First-principles data

Ca5Al2Si3O14 (space group C2/c) | DFT (r2SCAN) (remark: without LO-TO splitting) | highest Γ-point phonon frequency 1139 cm⁻¹
Mg2AlO2(BO3) (space group Pbam) | DFT (r2SCAN) (remark: without LO-TO splitting) | highest Γ-point phonon frequency 1414 cm⁻¹